Computed values

ordered Hf0.5Zr0.5O2 (No. 7), neutral Zr vacancy, calculated in a cell of 24 atoms by DFT (PBEsol) -> average nearest-neighbor outward relaxation at the defect site 0.223 angstrom, max. displacement of host atoms 0.860 angstrom
Ba2PCl (No. 166), neutral Cl-on-P antisite, calculated in a cell of 28 atoms by DFT-LDA -> average nearest-neighbor outward relaxation at the defect site 0.114 angstrom, max. displacement of host atoms 0.114 angstrom
HfW2Ti5C8 (No. 12), neutral Ti vacancy (site 1 of 3), calculated in a cell of 32 atoms by r2SCAN meta-GGA -> average nearest-neighbor outward relaxation at the defect site 0.060 angstrom, max. displacement of host atoms 0.099 angstrom
Hf2S2TeSe (No. 156), neutral Se-on-Te antisite (site 1 of 2), calculated in a cell of 36 atoms by PBE+D3(BJ) -> average nearest-neighbor outward relaxation at the defect site -0.050 angstrom, max. displacement of host atoms 0.053 angstrom
Na3AgIn2 (No. 227), neutral Na-on-In antisite, calculated in a cell of 24 atoms by DFT (PBEsol) -> average nearest-neighbor outward relaxation at the defect site 0.044 angstrom, max. displacement of host atoms 0.121 angstrom
In2GaAl3N6 (No. 156), neutral N vacancy (site 6 of 6), calculated in a cell of 36 atoms by DFT (PBE) -> average nearest-neighbor outward relaxation at the defect site -0.081 angstrom, max. displacement of host atoms 0.167 angstrom
Ga2TeSe (P-6m2), neutral Ga vacancy (next to 1 Ga and 3 Se), 32-atom cell by PBE+D3(BJ) -> average nearest-neighbor outward relaxation at the defect site -0.527 angstrom, max. displacement of host atoms 1.195 angstrom
Mg2CdZnO4 (No. 6), neutral O vacancy (next to 1 Cd, 1 Mg and 2 Zn), +0.8% biaxial epitaxial strain on (001) (ordered-phase indexing), 32-atom simulation cell by DFT (PBEsol) -> average nearest-neighbor outward relaxation at the defect site -0.083 angstrom, max. displacement of host atoms 0.497 angstrom
In3Ga2P3As2 (No. 44), neutral In vacancy (site 2 of 3), calculated in a cell of 30 atoms by DFT-LDA -> average nearest-neighbor outward relaxation at the defect site -0.393 angstrom, max. displacement of host atoms 0.445 angstrom
K3B2Nb3O12 (No. 189), neutral B vacancy, calculated in a cell of 40 atoms by DFT (PBE) -> average nearest-neighbor outward relaxation at the defect site 0.249 angstrom, max. displacement of host atoms 0.434 angstrom
Mg4ZnO5 (R-3m), neutral O vacancy (site 3 of 3), 40-atom cell by DFT (PBEsol) -> average nearest-neighbor outward relaxation at the defect site -0.040 angstrom, max. displacement of host atoms 0.127 angstrom
ordered W0.5Mo0.5Si2 (No. 123), neutral Si vacancy (next to 1 Mo, 5 Si and 4 W), calculated in a cell of 24 atoms by DFT (PBEsol) -> average nearest-neighbor outward relaxation at the defect site -0.026 angstrom, max. displacement of host atoms 0.123 angstrom
cubic barium tin oxide, neutral Sn vacancy, calculated in a cell of 40 atoms by DFT (PBEsol) -> average nearest-neighbor outward relaxation at the defect site 0.089 angstrom, max. displacement of host atoms 0.131 angstrom
In4PAs2Sb (No. 160), neutral P-on-Sb antisite, calculated in a cell of 32 atoms by DFT (PBEsol) -> average nearest-neighbor outward relaxation at the defect site -0.179 angstrom, max. displacement of host atoms 0.219 angstrom
fluorite strontium fluoride, neutral Sr vacancy, calculated in a cell of 24 atoms by DFT-LDA -> average nearest-neighbor outward relaxation at the defect site 0.148 angstrom, max. displacement of host atoms 0.148 angstrom
rock-salt titanium mononitride, neutral N vacancy, calculated in a cell of 32 atoms by DFT (PBEsol) -> average nearest-neighbor outward relaxation at the defect site 0.090 angstrom, max. displacement of host atoms 0.090 angstrom
Sn5Si (No. 164), neutral Sn vacancy (site 5 of 5), calculated in a cell of 36 atoms by DFT (PBEsol) -> average nearest-neighbor outward relaxation at the defect site -0.651 angstrom, max. displacement of host atoms 0.725 angstrom
beta-silicon nitride, neutral N vacancy (site 2 of 2), calculated in a cell of 28 atoms by DFT (PBE) -> average nearest-neighbor outward relaxation at the defect site -0.099 angstrom, max. displacement of host atoms 0.201 angstrom
hexagonal Laves phase ScRu2, neutral Ru vacancy (site 2 of 2), calculated in a cell of 36 atoms by DFT (PBE) -> average nearest-neighbor outward relaxation at the defect site -0.027 angstrom, max. displacement of host atoms 0.031 angstrom
barium zinc tungstate (Ba2ZnWO6) (No. 225), neutral Zn vacancy, calculated in a cell of 40 atoms by r2SCAN meta-GGA -> average nearest-neighbor outward relaxation at the defect site 0.050 angstrom, max. displacement of host atoms 0.066 angstrom
rutile zinc difluoride (No. 136), neutral Zn vacancy, calculated in a cell of 24 atoms by r2SCAN meta-GGA -> average nearest-neighbor outward relaxation at the defect site 0.167 angstrom, max. displacement of host atoms 0.216 angstrom
anatase hafnia, neutral Hf vacancy, calculated in a cell of 30 atoms by r2SCAN meta-GGA -> average nearest-neighbor outward relaxation at the defect site 0.190 angstrom, max. displacement of host atoms 0.273 angstrom
Cd3SSe2 (No. 8), neutral S vacancy (site 2 of 2), calculated in a cell of 24 atoms by DFT (PBEsol) -> average nearest-neighbor outward relaxation at the defect site -0.203 angstrom, max. displacement of host atoms 0.837 angstrom
ordered Mo0.5W0.5S2 (No. 187), neutral W vacancy, calculated in a cell of 24 atoms by r2SCAN+D3(BJ) -> average nearest-neighbor outward relaxation at the defect site 0.019 angstrom, max. displacement of host atoms 0.095 angstrom